bare Cu(111), reaction [C5H9O2]* + Ru(tmm)(CO)3 → [C5H9O2]Ru(tmm)(CO)2* + CO (Ru(tmm)(CO)3 = tricarbonyl(trimethylenemethane)ruthenium) at a full inhibitor layer of pivalic acid (bound by tBuCOOH → C5H9O2* + ½ H2; 3.4 per nm²), 1.48 nm² cell, gas at 10 Pa
functional: transition-state theory on optB88-vdW//r²SCAN+rVV10
remark: not checked against measurements; a higher saddle may lie on the way; an unconfirmed saddle; with estimated vibrations
log10 of the net rate per site in s⁻¹, ignoring competing reactions (150 °C): -28.2
log10 of the net rate per site in s⁻¹, ignoring competing reactions (250 °C): -23.0
log10 of the net rate per site in s⁻¹, ignoring competing reactions (350 °C): -19.5

clean amorphous HfO2, reaction Ru(tmm)(CO)3 → Ru(tmm)(CO)2* + CO (Ru(tmm)(CO)3 = tricarbonyl(trimethylenemethane)ruthenium) at a full inhibitor layer of butanethiol (bound by BuSH → C4H9S* + H*; 0.8 per nm²), 1.19 nm² cell, gas at 10 Pa
functional: transition-state theory on rev-vdW-DF2//r²SCAN+rVV10
remark: not checked against measurements; from a constrained structure, not a true saddle; one patch of a glass that a learned potential made; with estimated vibrations
log10 of the net rate per site in s⁻¹, ignoring competing reactions (150 °C): -14.8
log10 of the net rate per site in s⁻¹, ignoring competing reactions (250 °C): -12.2
log10 of the net rate per site in s⁻¹, ignoring competing reactions (350 °C): -10.3